Computed values

Formula; Functional; Remark; φBn [eV]; φBp [eV]
Si(111)/C49-TiSi2 interface, with segregated P; r²SCAN with HSE06 band edges; this method failed its lab check; 0.47; 0.65